Simulation summary

At the PET-OMat-S (machine-learned potential) level, Co4NiSi10 (space group I4/mmm, No. 139) shows an E_form of -0.44 eV atom⁻¹. At the MACE-MPA-0 (machine-learned potential) level, HfGeSiSe6 (space group P2, No. 3) shows an E_form of -0.36 eV atom⁻¹. At the WC level, LaFeO2S (space group P4/mmm, No. 123) (remark: doubtful: it includes the strain energy of another functional's geometry) shows an E_form of -1.87 eV atom⁻¹. According to PBEsol, Co2Ni2SiGe (space group P-6m2, No. 187) has an E_form of -0.37 eV atom⁻¹.